Compound  System  Method  Remark  Result
gas-phase reaction Ti(SiCl3)Cl3 → TiCl3 + SiCl3  -  ωB97M(2)//PBE0-D3(BJ)  not checked against measurements  BDE_298 179.7 kJ mol⁻¹
the gas-phase dissociation PdH(acac) → Pd(acac) + H  acac: acetylacetonato  ωB97M-V//ωB97X-D3(BJ)  not checked against measurements  bond strength (BDE, 0 K) 2.17 eV
breaking of the Br–Si bond of surface-bound SiBr, giving Br* and Si*, on Mo(110) predosed to 14.3 Si per nm²  in-plane cell area 1.12 nm²  optB88-vdW//rev-vdW-DF2  the same calculation in rev-vdW-DF2 missed its lab check on clean surfaces' barriers; the surface itself rearranges; a lower path, on which other bonds change too, may exist  reaction barrier measured from the adsorbed reactant 0.80 eV
polar orthorhombic HfO2 (space group 29) with cation-site Ca at 3.12% and compensating O vacancies on 1.56% of the O sublattice  (111)-oriented film at +2% epitaxial strain, biaxial, one Hf31CaO63 special quasirandom structure, uniform switching in which polar layers become spacers and vice versa  GGA-PBEsol  not checked against measurements  ΔE between final and initial polarization states, E_final − E_initial, with dopants kept on their original sites 10.9 meV per formula unit; P_s along c (ΔP/2) 46.0 μC/cm²
TMS-capped α-cristobalite SiO2(101) (2.4 OTMS/nm², 2.4 OH/nm²)  etch step (*O)Si(CH3)3 + HF(g) + HF(g) → *OH + HF(g) + SiF(CH3)3(g) (HF breaking the last Si-O back bond, with a second HF as the proton's relay), surface area of 1.63 nm² per cell  r2SCAN+rVV10  -  length of the O–H bond formed in the reaction, in the product geometry 0.97 Å
hydrogenated amorphous silicon carbonitride (a-SiCN:H, 39 at.% H, Si36N22C28H54 cell)  reaction Si-N + CH3OH → Si-OCH3 + H-N of one molecule with one Si-N bond, local geometry of one site picked for a low-energy final state: 1.79 Å bond from the attacked Si (4 N ligands) to the leaving N (bound to 3 Si, angles to the bond 112° and 127°)  r2SCAN on r2SCAN+rVV10 geometries  not checked against measurements; the glass is a bond-switching model  energy of the unreacted molecule adjacent to the bond vs. the isolated molecule and guest-free glass -0.21 eV
Pt(111) surface carrying 11.2 adsorbed oxygen atoms per nm², with no termination before adsorption  removal of one surface atom as PtO2(g), surface area of 0.80 nm² per cell  RPBE//r2SCAN+rVV10  not checked against measurements; a rebuilt layer, which a real surface needn't reach; an upper bound  removal energy at the easiest site found, with any ligands taken from the surface 1.10 eV
an extra Zn atom in hydrogenated amorphous silicon carbonitride (SiCN:H) with 21% H  charge +1, mean over cells' lowest sites  r²SCAN  this method missed its lab check; the glass is a bond-switching model; the guest binds to a flaw of the glass in some cells; charge or spin leaves the guest in some cells  nearest-neighbour distance from Zn 1.96 Å
ZrO2:Sc,F (P21/c monoclinic) with 6.25% cation-site Sc and 3.12% anion-site F  zero external stress, random alloy modelled by one Zr30Sc2O62F2 SQS  GGA-PBEsol  -  mean static relative permittivity at constant strain 20.1; minimum principal static dielectric constant (clamped, constant strain) 16.7; ε_2^S (static, ε_1^S ≤ ε_2^S ≤ ε_3^S, principal values) 21.0; largest principal static dielectric constant at fixed strain 22.5
the gas-phase dissociation AlMe(OiPr) → AlMe + OiPr  -  CCSD(T)//ωB97X-D3(BJ)  not checked against measurements  bond strength (BDE, 0 K) 3.46 eV
amorphous Ga-Zn oxide (Ga:Zn = 2:1)  O atom (bonded to 3 Ga; 2.97 Å from the defect) at interstitial H (charge -1; as H on metal; nearest metals Zn at 1.6 Å, Zn at 1.7 Å, Zn at 2.4 Å, Zn at 2.8 Å and Ga at 3.5 Å)  r²SCAN  not checked against measurements; a learned potential made the glass; usually not the lowest form at this charge; includes a lasting rearrangement of the glass; without the cell's charged background, about 0.2 eV higher per unit of positive charge; with the core hole its sign may differ  initial-state O 1s core-level binding energy shift relative to the O average in the defect-free film -0.79 eV; initial-state ΔBE(O 1s) vs. the same atom without the defect -0.16 eV
CH2CHCH2 adsorbed on Ir(111) precovered with 3.7 CH3C per nm²  1.61 nm² cell  rev-vdW-DF2  this method missed its lab check on clean surfaces  formation energy relative to CH4(g) and H2(g) 1.95 eV